Calculated properties

At the HSE06 on r2SCAN+rVV10 geometries level, wurtzite AlN co-doped with Zn (25% of cation sites) and V (12.5% of cation sites) (0 GPa, one Al30Zn12V6N48 quasirandom supercell, lowest of the unconstrained ferroelectric switching paths found, 48 formula units) shows a calculated band gap (at the transition state) of 1.08 eV. At the LDA on r2SCAN geometries level, the γ-line for a rigid shift of 1/3[-1-123] on the (11-22) plane of hexagonal beryllium (P63/mmc, no. 194) (remark: not checked against measurements) shows a unstable stacking fault energy (also relaxed sideways) of 1958 mJ/m². At the TASK level, Ge on In's site near the interface of amorphous Al2O3 on bixbyite In2O3(001) (3.7 Å into the bixbyite In2O3 from interface 1) (remark: one site in one model; shallow levels aren't counted) shows a stable charge across the gap of bixbyite In2O3 of 1 e. At the r2SCAN on r2SCAN+rVV10 geometries level, a polar o-phase (Pca21) ZrO2 (100) film with 5 layers of metal ions and vacuum on both sides (uncapped clean surfaces, c-axis polar) (remark: not checked against measurements; it may have no barrier to the lower form; only metastable) shows a surface energy (mean of both faces) of 1.49 J/m2, an energy relative to the bulk monoclinic (P21/c) phase of 528.7 meV per cation and a magnitude of the difference between its faces' vacuum levels of 0.01 eV. At the LAK level, tetragonal Pd2SrP2 (I4/mmm, no. 139) (r²SCAN geometry) shows a product ρλ of resistivity and mean free path (constant mean free path, along a) of 16.7 ×10⁻¹⁶ Ω m², a product ρλ of resistivity and mean free path (constant mean free path, along c) of 10.2 ×10⁻¹⁶ Ω m² and a product ρλ of resistivity and mean free path (constant mean free path, from the conductivity's mean over directions) of 13.8 ×10⁻¹⁶ Ω m². At the HSE06 on r2SCAN geometries level, a Zn atom (bonded to 4 O at 1.86 to 2.06 Å) in amorphous InGaZnO4 of low density (5.53 g/cm³) (defect-free, quenched sample 3) (remark: such values missed their lab check; a learned potential made the glass) shows a quadrupole coupling C_Q of ⁶⁷Zn of -29.2 MHz. At the r2SCAN+rVV10//rev-vdW-DF2 level, the reaction Mo(CH2CHCH2)Cp(CO)2(g) + 4 N2H4(g) → Mo(s) + 8 HCN(g) + 2 CO(g) + 9 H2(g) (remark: this method missed its lab check, putting depositions too far uphill) shows an electronic reaction energy of 12.52 eV, a reaction free energy with each gas at 1 bar (200 °C) of 0.50 eV, a reaction free energy with each gas at 1 bar (300 °C) of -1.47 eV and a reaction free energy with each gas at 1 bar (400 °C) of -3.46 eV. According to vdW-DF2, CF adsorbed on Ir(111)-(2×2)-O with 0.25 ML O in fcc hollows (molecular adsorbate, areal density 0.98 nm⁻²) (remark: at best metastable, as a reacted form is lower in r2SCAN+rVV10; a bond of the surface opens) has a shortest bond from adsorbate C to surface O of 1.24 Å. At the RPBE//rev-vdW-DF2 level, the reaction Co(iPr-amd)2* → Co(iPr-amd)* + iPr-amd* on Si-terminated CoSi2(111) (iPr-amd: N,N'-diisopropylacetamidinate) (remark: may be bound too weakly, as this method favours another spin; the barrier may be far too high, as the path may not begin at the reactant's lowest pose; DFT didn't follow the whole path; the reactant is unbound in this method, so this means little) shows an activation barrier from the adsorbed reactant of 0.57 eV. According to ωB97M-V/SMD//B3LYP-D4 with no outer waters, the monoanion [GaCl3(OH)]⁻ in water solution (T-4 geometry, singlet spin state) has an intrinsic atomic orbital charge on Ga of 0.92 e, a mean intrinsic atomic orbital charge per Cl ligand of -0.46 e, an intrinsic atomic orbital charge on the hydroxide ligand of -0.55 e and an intrinsic atomic orbital charge on the most positive H of 0.395 e. At the HSE06 ΔSCF on r2SCAN geometries level, an O atom (neighbours Zn at 1.89 Å (which has 4 O), Zn at 2.07 Å (5 O), In at 2.10 Å (6 O), In at 2.42 Å (6 O); 2.61 Å from the defect) at interstitial H (charge -1; as H on metal; nearest metals Zn at 1.6 Å, Zn at 1.9 Å, In at 2.9 Å, Zn at 3.0 Å and Zn at 3.0 Å) in indium zinc oxide (amorphous, 1 In per 3 Zn) (remark: not checked against measurements; a learned potential made the glass; usually not the lowest form at this charge; without the cell's charged background, about 0.2 eV higher per unit of positive charge) shows a core-level O 1s binding-energy shift (relative to its element's mean in the defect-free film) of -0.75 eV. According to r2SCAN+rVV10, the reaction Hf* + 4 F* + 4 HI(g) → Hf vacancy + HfI4(g) + 4 HF(g) at a top Hf atom (originally bonded to 6 F) on (100)-oriented HfF4 surface (A = 1.52 nm² per surface cell) (remark: this method missed its lab check on which materials etch) has an overall reaction energy per atom removed of 4.95 eV. According to RPBE//rev-vdW-DF2, the surface step NH3* + O* → NH2* + OH* on an Ru(0001) slab carrying 7.9 preadsorbed O atoms per nm² (lateral cell area: 1.02 nm²) (remark: not checked against measurements) has a reaction energy (each species adsorbed separately) of 0.75 eV. At the rev-vdW-DF2//r2SCAN+rVV10 level, the etch step *Ni + *OH + HCl(g) → *Ni-Cl + H2O(g) (HCl turning OH into H2O; once the site has reacted with 1 HCl) on pristine NiO(100) surface (A = 1.38 nm² per surface cell) (remark: not checked against measurements; no Hubbard U) shows an adsorption energy before reaction (negative if bound) of -0.47 eV, a reaction energy (from the separated reactants to the separated products) of -0.31 eV, a reaction energy (from the separated reactants to the adsorbed products, before desorption) of -0.24 eV and a desorption energy of the gaseous product of -0.06 eV. According to r²SCAN, F on O's site in HfSiO4 (I41/amd) (charge +1) (remark: such values missed their lab check) has an initial-state O 1s binding-energy shift from the perfect crystal (one atom 3.3 Å from the defect's centre) of 0.26 eV, an initial-state O 1s binding-energy shift from the perfect crystal (one atom 4.2 Å from the defect's centre) of 0.58 eV and an initial-state O 1s binding-energy shift from the perfect crystal (one atom 4.3 Å from the defect's centre) of 0.46 eV. At the LAK on r2SCAN geometries level, an O atom (neighbours In at 2.11 Å (which has 4 O), In at 2.19 Å (6 O), In at 2.22 Å (6 O), In at 2.35 Å (6 O); 2.61 Å from the defect) at an O vacancy (charge +1; the missing O was bonded to 2 In and 1 Ga; nearest metals Ga at 1.7 Å, In at 2.2 Å, In at 2.4 Å, Ga at 3.2 Å and Zn at 3.4 Å) in a-InGaZnO (In:Ga:Zn = 3:1:2) (remark: a learned potential made the glass; it may ionize in a larger cell; this form is never the stable one in HSE06) shows a net s spin on the atom (in its PAW sphere) of 0.009 electrons and a net p spin on the atom (in its PAW sphere) of 0.087 electrons. At the rev-vdW-DF2//r2SCAN+rVV10 level, the reaction Mo(MeCp)(CO)2(NO) → Mo(MeCp)(CO)(NO)* + CO (Mo(MeCp)(CO)2(NO) = dicarbonyl(methylcyclopentadienyl)(nitrosyl)molybdenum) at a full inhibitor layer of aniline (bound by aniline + OH* → C6H6N* + H2O; 4.5 per nm²) on a-Al2O3 (7.2 OH/nm²) (slab cell with a surface area of 1.11 nm²) (remark: not checked against measurements; a structure isn't fully relaxed; a surface atom is drawn up, over an unknown barrier; from a constrained structure, not a true saddle; one patch of a glass that a learned potential made; the slab has a lower form) shows a transition-state energy (relative to the separated reactants) of 5.91 eV, an activation barrier (from the adsorbed state) of 6.44 eV and a shift of the transition-state energy by the inhibitor (inhibited less uninhibited surface, each at its best site) of 5.57 eV. At the r2SCAN+SOC level, orthorhombic NiPt2Ge (Fmmm, no. 69) (r2SCAN-relaxed structure, a < b < c) shows a ballistic conductance per area (across the (111) plane) of 0.126 ×10¹⁵ S/m². At the rev-vdW-DF2 level, an adlayer of ScCp on Al/Sc-terminated Al3Sc(111) (lateral cell area: 2.03 nm²) shows a work function (0.5 per nm²) of 4.05 eV, a mean Bader charge per adsorbate (0.5 per nm²) of 0.78 e, a work function (1.0 per nm²) of 3.81 eV, a mean Bader charge per adsorbate (1.0 per nm²) of 0.68 e, a work function (1.5 per nm²) of 3.77 eV and a mean Bader charge per adsorbate (1.5 per nm²) of 0.69 e. At the rev-vdW-DF2 level, CH2CCC adsorbed on the ScSi (010) face terminated by scandium and silicon (c axis shortest, b axis longest) shows a net Bader charge on the adsorbate of -2.35 e, a work function change on adsorption (one adsorbate per 1.16 nm²) of 0.47 eV and a highest harmonic wavenumber of the adsorbate of 2974 cm-1. At the LDA level, polar orthorhombic (Pca21) Hf0.5Zr0.5O2 with Ba on 3.12% of the cation sites and compensating vacancies on 1.56% of the O sites ((001) film at -1% biaxial strain, one quasi-random Zr16Hf15BaO63 cell, single domain, axis 1 the long one and 3 along the polarization as counted from fluorite) (remark: not checked against measurements) shows an elastic constant C11 of 422 GPa, an elastic constant C22 of 369 GPa, an elastic constant C33 of 377 GPa, an elastic constant C23 of 130 GPa, an elastic constant C13 of 136 GPa and an elastic constant C12 of 177 GPa. At the PBEsol level, the band of the antisymmetric Si-O stretch of O bonded to Hf and two Si (the lower in wavenumber of 2 such; one mode per cell) at the reacting site after the step HfCl4 → HfCl3* + Cl* on bare α-quartz SiO2(0001), closed by siloxane bridges (A_cell = 1.4 nm²) (remark: the product may have lower forms) shows a mean length of the stretching bonds of 1.638 Å. At the CCSD(T)//ωB97X-D3(BJ) level, the gas-phase ion-pair formation e⁻ + SnH3(OMe) → SnH2(OMe)⁺ + H⁻ + e⁻ (remark: not checked against measurements) shows a thermochemical threshold energy at 0 K of 9.73 eV. At the ωB97X-D3(BJ) level, the gas-phase oxidative addition Rh(MeCp) + NH3 → RhH(MeCp)(NH2) shows a N-H distance (broken bond, in the product) of 2.32 Å, a N-H Mayer bond order (broken bond, in the product) of 0.06, a Rh-N distance (new bond in the product) of 1.88 Å, a Rh-N Mayer bond order (new bond in the product) of 1.01, a Rh-H distance (new bond in the product) of 1.57 Å and a Rh-H Mayer bond order (new bond in the product) of 0.89.